DFT results

With transition-state theory on RPBE, we obtain for a single Nb adatom at an A step (with a square microfacet) of Co(0001) (remark: the same calculation in r2SCAN+rVV10 missed its lab check on barriers) a hop frequency per pathway along the bottom of the step at 25 °C of 2.1e+06 s⁻¹, a hop frequency per pathway along the bottom of the step at 100 °C of 3.6e+07 s⁻¹, a hop frequency per pathway along the bottom of the step at 250 °C of 9.1e+08 s⁻¹ and a hop frequency per pathway along the bottom of the step at 400 °C of 5.5e+09 s⁻¹. With transition-state theory on r²SCAN+rVV10, we obtain for a single iron adatom at the B-type step edge, with its triangular microfacet, on copper (111) (remark: this method missed its lab check on barriers) a hop frequency per pathway along the bottom of the step at 25 °C of 150000 s⁻¹, a hop frequency per pathway along the bottom of the step at 100 °C of 4.4e+06 s⁻¹, a hop frequency per pathway along the bottom of the step at 250 °C of 2.1e+08 s⁻¹ and a hop frequency per pathway along the bottom of the step at 400 °C of 1.8e+09 s⁻¹. With transition-state theory on r²SCAN+rVV10, we obtain for a stepped Pt(100) surface with a single Ta adatom at a close-packed step (remark: this method missed its lab check on barriers; the adatom is metastable, as it's lower once it enters or rearranges the surface) a hop frequency per pathway along the bottom of the step at 25 °C of 9.3e-07 s⁻¹, a hop frequency per pathway along the bottom of the step at 100 °C of 0.0051 s⁻¹, a hop frequency per pathway along the bottom of the step at 250 °C of 92 s⁻¹ and a hop frequency per pathway along the bottom of the step at 400 °C of 21000 s⁻¹. With transition-state theory on PBEsol with r²SCAN+rVV10's prefactor, we obtain for the Nb monomer at an A step (square microfacet) on Ir(111) (remark: the same calculation in r2SCAN+rVV10 missed its lab check on barriers) a hop frequency per pathway along the bottom of the step at 25 °C of 0.00027 s⁻¹, a hop frequency per pathway along the bottom of the step at 100 °C of 0.48 s⁻¹, a hop frequency per pathway along the bottom of the step at 250 °C of 2500 s⁻¹ and a hop frequency per pathway along the bottom of the step at 400 °C of 280000 s⁻¹.